CoGa$_{2}$Se$_{4}$ (space group I-42m, No. 121) by r2SCAN meta-GGA => bulk modulus 46 GPa
Ge4Se2STe (space group Cmmm) by SevenNet-l3i5 (machine-learned potential) => bulk modulus 51 GPa
SrSbBiO6 (space group P312) by DFT (PBEsol) => bulk modulus 88 GPa
GdCuMnGe$_{2}$ (space group I-4m2, No. 119) by r2SCAN meta-GGA => bulk modulus 97 GPa
CaPd$_{3}$Ge (space group P4mm, No. 99) by DFT (PBEsol) => bulk modulus 111 GPa
TiFeNiAl (space group F-43m, No. 216) by PET-OMat-S (machine-learned potential) => bulk modulus 167 GPa
LuZnAsO (space group R-3m, No. 166) by DFT (PBEsol) => bulk modulus 103 GPa
GaBP$_{2}$ (space group P-4m2, No. 115) by PET-OMAD-S (machine-learned potential) => bulk modulus 115 GPa
Cd2HgSSe2 (space group P3m1) by DFT (PBEsol) => bulk modulus 54 GPa
Ca$_{3}$InN (space group Pm-3m, No. 221) by SevenNet-l3i5 (machine-learned potential) => bulk modulus 52 GPa
Ru$_{2}$ZnP (space group P4/mmm, No. 123) by DFT (PBEsol) => bulk modulus 235 GPa
B$_{5}$P$_{3}$AsSb (space group R3m, No. 160) by DFT (PBEsol) => bulk modulus 146 GPa
Sr$_{2}$MgAl (space group R3m, No. 160) by DFT (PBEsol) => bulk modulus 16 GPa
In$_{4}$AlAs$_{5}$ (space group Imm2, No. 44) by SevenNet-l3i5 (machine-learned potential) => bulk modulus 54 GPa
Zr$_{2}$NbIr (space group Ama2, No. 40) by PET-OMAD-S (machine-learned potential) => bulk modulus 155 GPa
YRh2NiB (space group P4/mmm) by HISS => bulk modulus 196 GPa